| compound | system | functional | remark | average inclination of the tails to the substrate normal [degrees] |
|---|---|---|---|---|
| hydroxylated wurtzite ZnO(0001), with 5.6 bridging OH per nm² | ordered monolayer of the aminosilane C12H29NSi (O-H* + R-SiMe2(NMe2) → O-SiMe2R* + HNMe2, R = octyl), packing density 2.22 molecules/nm², 2 per supercell | rev-vdW-DF2 | this kind of calculation missed its lab check; the polar slab has an unscreened field; such tilts were far too large | 58 |